DFT results

At the HSE06 level, a defect pair of S substituting for N and Si substituting for Al in AlN (aluminum nitride) (charge +1, spin 1/2, about Cs symmetry, nucleus: Al with 4 N at 1.88 to 1.91 Å, 3.17 Å from the atom with the most spin, mean of 2 alike) (remark: the isotropic part lacks core polarization) shows a ²⁷Al isotropic hyperfine coupling constant of 19.0 MHz and a ²⁷Al anisotropic hyperfine constant b (A∥ = a + 2b) of 1.41 MHz.
At the HSE06 level, interstitial Ag in α-Al2O3 (R-3c) (charge +2, spin 1/2, about Ci symmetry, nucleus: Al with 6 O at 1.82 to 1.99 Å, 3.71 Å from the atom with the most spin, mean of 2 alike) (remark: the isotropic part lacks core polarization) shows a ²⁷Al isotropic hyperfine coupling constant of 1.70 MHz and a ²⁷Al anisotropic hyperfine constant b (A∥ = a + 2b) of 0.91 MHz.